Computed values

When YGa2Si2 in P-3m1 is calculated with DFT (r2SCAN), the density of states N(E) averaged over approximately EF ± 0.2 eV is 0.271 states/eV per atom, the polarization-averaged intraband plasma energy is 4.820 eV, the Drude plasma frequency for light polarized in the basal plane is 5.476 eV, the ħω_p,c is 3.115 eV, the ρ × λ (directional average) is 19.30 10⁻¹⁶ Ω m² and the product of resistivity and electron mean free path in the ab plane is 15.28 10⁻¹⁶ Ω m². We ran PET-OMat-S (machine-learned potential) on IrPt2Fe in Pmmm (remark: not the ground state) and found that its bulk modulus B0 is 209 GPa. When LaFe2Si in R-3m is calculated with MACE-MPA-0 (machine-learned potential), the ΔEf is -0.37 eV per atom. When FePd2Al3 in P-3m1 is calculated with hybrid DFT (HSE06) (remark: not the ground state), the magnetic moment per atom is 0.45 μB per atom. We ran hybrid DFT (HSE06) on WFe5 in P-62m and found that its lowest ω_opt(Γ) (< 0 if imaginary) is 150.3 1/cm. When Mn3MoRu2 in P4/mmm is calculated with DFT-PBEsol (remark: doubtful), the vt (polycrystal) is 3.006 km/s and the Debye temperature ΘD from the average sound velocity is 427.6 K. We ran optPBE-vdW on Pt4Zn3Al in I4/mmm (remark: without LO-TO splitting) and found that its highest phonon wavenumber at q = 0 (without LO–TO splitting) is 286 1/cm. We ran DFT-PBEsol on Ta5Co in C2/m (remark: without LO-TO splitting) and found that its highest phonon wavenumber at q = 0 (without LO–TO splitting) is 195 1/cm.